formula & space group & functional & calculated E$_{gap}$ [eV] \\
\hline
Pd$_{9}$V$_{2}$Ta & P-3m1 & HSE06 & 0.00 \\
TiW2 & P-3m1 & HSE06 & 0.00 \\